Calculated properties

Calculations on Sn at the Mo Σ3 (111) symmetric tilt GB with [1-10] tilt axis (bcc) (solute coverage of one atom per 0.69 nm²) with DFT (PBEsol) (remark: only its sign in r2SCAN was checked against measurements) yield a free-surface minus interface segregation energy per solute atom (Rice-Wang, negative = embrittling), with the solute at its as-cleaved surface site of -1.42 eV.

Calculations on Al segregated at the Σ9 (114)[1-10] symmetric tilt grain boundary in fcc Cu (solute coverage of one atom per 1.08 nm²) with DFT (PBEsol) (remark: only its sign in r2SCAN was checked against measurements) yield a Rice-Wang change in work of separation per solute atom, solute at its most stable site on either fracture surface (negative if embrittling) of -0.08 eV.